Calculated properties

- (La, Sc) co-substituted perovskite CaTiO3 (4 La on Ca sites and 4 Sc on Ti sites per 8 formula units), one quasi-random cell, stress-free, space group P1, pseudocubic axes a ≤ b ≤ c, single domain at 0 K and fixed strain: LDA (remark: the same calculation in r2SCAN+rVV10 missed its lab check; the perovskite cell's tilts and polarity may come from its cation order; functionals disagree over twofold along one direction; the cell is polar, so this may be a frozen ferroelectric's response; r2SCAN+rVV10 overestimates undoped CaTiO3's permittivity) average static dielectric constant 110, static κ along the a axis 150, b-axis static dielectric constant 51.1, static k value in the c direction 128
- hydroxylated monoclinic HfO2(001), with 7.6 bridging OH per nm², band of the antisymmetric Hf-O stretch of O bonded to three Hf (mixed with the symmetric Hf-O stretch of OH bonded to two Hf; the 3rd highest in wavenumber of 3 such; one mode per cell) at the reacting site after the step O-H* + HfCl4 → O-HfCl3* + HCl, 1.1 nm² cell: rev-vdW-DF2 (remark: the product may have lower forms) bond length averaged over the stretching bonds 2.100 Å